According to GFN1-xTB (tight binding), SnSiGe2 (R3m) (-0.8% uniaxial strain along [0001]) has a total energy per atom referenced to zero strain of 0.451 meV atom⁻¹ and a uniaxial stress (tension positive) of -0.766 GPa.
According to SevenNet-0+D3(BJ) (machine-learned potential), Ba2ZrTiO6 (Fm-3m) (-2.4% uniaxial strain along [001]) has a total energy per atom referenced to zero strain of 6.542 meV atom⁻¹ and a uniaxial stress (tension positive) of -6.469 GPa.
According to DFT (PBE), Hf$_3$TiO$_8$ (C222) (+2% biaxial strain in the (001) plane, other dimensions held) has a total energy per atom referenced to zero strain of 11.73 meV atom⁻¹ and an average in-plane stress (tensile positive) of 7.068 GPa.
At the SevenNet-l3i5 (machine-learned potential) level, YScTa2O8 (P2) (+0.8% biaxial strain in the (001) plane) shows a total energy per atom referenced to zero strain of 1.225 meV atom⁻¹ and an average in-plane stress (tensile positive) of 1.926 GPa.
At the rigid-ion Morse (force field) level, Ba$_2$ZrSnO$_6$ (Fm$\bar{3}$m) (-1.5% uniaxial strain along [111]) shows a total energy per atom referenced to zero strain of 2.341 meV atom⁻¹ and a uniaxial stress (tension positive) of -3.469 GPa.
At the MACE-MPA-0 (machine-learned potential) level, LaBiAl$_2$O$_6$ (I$\bar{4}$2m) (+3.6% biaxial strain in the (001) plane) shows a total energy per atom referenced to zero strain of 22.38 meV atom⁻¹ and an average in-plane stress (tensile positive) of 8.368 GPa.
According to DFT (PBE), Ga$_2$Al$_3$As$_4$Sb (R3m) (+1.2% biaxial strain in the (10-10) plane) has a total energy per atom referenced to zero strain of 2.606 meV atom⁻¹ and an average in-plane stress (tensile positive) of 1.433 GPa.
According to PET-OMat-S+D3(BJ) (machine-learned potential), KMgP (P4/nmm) (-4.5% biaxial strain in the (110) plane) has a total energy per atom referenced to zero strain of 28.57 meV atom⁻¹ and an average in-plane stress (tensile positive) of -4.704 GPa.
According to PET-OMAD-S (machine-learned potential), InBPAs (P3m1) (+0.8% biaxial strain in the (10-10) plane) has a total energy per atom referenced to zero strain of 1.256 meV atom⁻¹ and an average in-plane stress (tensile positive) of 1.354 GPa.
According to PET-OMAD-S (machine-learned potential), MgScGaSnN$_4$ (Pm) (+2.4% biaxial strain in the (100) plane) has a total energy per atom referenced to zero strain of 10.40 meV atom⁻¹ and an average in-plane stress (tensile positive) of 5.058 GPa.
According to MACE-MPA-0 (machine-learned potential), ScGaAl$_2$N$_4$ (Cm) (+1.6% biaxial strain in the (010) plane) has a total energy per atom referenced to zero strain of 5.750 meV atom⁻¹ and an average in-plane stress (tensile positive) of 4.841 GPa.
At the DFT (PBEsol) level, CuInSe2 (P-4m2) (+1% biaxial strain in the (001) plane) shows a total energy per atom referenced to zero strain of 0.824 meV atom⁻¹ and an average in-plane stress (tensile positive) of 0.607 GPa.
According to PBE+D3(BJ), VAsO5 (Pmn21) (-0.75% biaxial strain in the (001) plane) has a total energy per atom referenced to zero strain of 0.426 meV atom⁻¹ and an average in-plane stress (tensile positive) of -0.454 GPa.
At the DFT-LDA level, an atomically thin sheet of zirconium disulfide (+1.5% uniaxial strain along a shortest lattice vector, other dimensions held) shows a total energy per atom referenced to zero strain of 1.719 meV atom⁻¹ and an in-plane uniaxial stress (+ tensile, − compressive) of 1.178 N/m.
At the GFN1-xTB (tight binding) level, InGa$_2$N$_3$ (P3m1) (+2% biaxial strain in the (0001) plane, other dimensions held) shows a total energy per atom referenced to zero strain of 7.065 meV atom⁻¹ and an average in-plane stress (tensile positive) of 3.794 GPa.
According to PET-OMAD-S (machine-learned potential), BaSr$_2$Sn$_3$O$_9$ (P4/mmm) (+1.6% uniaxial strain along [110]) has a total energy per atom referenced to zero strain of 2.369 meV atom⁻¹ and a uniaxial stress (tension positive) of 3.485 GPa.
According to DFT (PBEsol), Ti2Si3C5 (R3m) (+0.8% uniaxial strain along [1-100]) has a total energy per atom referenced to zero strain of 0.699 meV atom⁻¹ and a uniaxial stress (tension positive) of 2.531 GPa.
According to PET-OMAD-S (machine-learned potential), Sc$_6$FeSb$_2$ (P$\bar{6}$2m) (-1% biaxial strain in the (0001) plane) has a total energy per atom referenced to zero strain of 1.643 meV atom⁻¹ and an average in-plane stress (tensile positive) of -1.255 GPa.
At the r2SCAN meta-GGA level, VPbS$_2$ (P6$_3$/mmc) (-1% biaxial strain in the (11-20) plane) shows a total energy per atom referenced to zero strain of 2.611 meV atom⁻¹ and an average in-plane stress (tensile positive) of -2.032 GPa.
According to DFT (PBEsol), an atomically thin sheet of SbGaSe$_2$Te (+1% biaxial strain in its plane) has a total energy per atom referenced to zero strain of 1.261 meV atom⁻¹ and an avg. in-plane σ$_{2D}$ (tension > 0) of 0.916 N/m.
According to PW91, an atomically thin sheet of CaH$_2$O$_2$ (+3% biaxial strain in its plane) has a total energy per atom referenced to zero strain of 7.335 meV atom⁻¹ and an avg. in-plane σ$_{2D}$ (tension > 0) of 1.666 N/m.
At the MACE-MPA-0 (machine-learned potential) level, Ti3VO8 (Cmmm) (-1.2% biaxial strain in the (100) plane) shows a total energy per atom referenced to zero strain of 5.160 meV atom⁻¹ and an average in-plane stress (tensile positive) of -6.631 GPa.
At the PET-OMat-S (machine-learned potential) level, ferric phosphate (Cmcm) (-1% biaxial strain in the (001) plane) shows a total energy per atom referenced to zero strain of 1.865 meV atom⁻¹ and an average in-plane stress (tensile positive) of -2.684 GPa.
At the DFT (PBEsol) level, Ba$_2$CaWS$_6$ (I4/m) (+3% biaxial strain in the (100) plane) shows a total energy per atom referenced to zero strain of 11.85 meV atom⁻¹ and an average in-plane stress (tensile positive) of 2.615 GPa.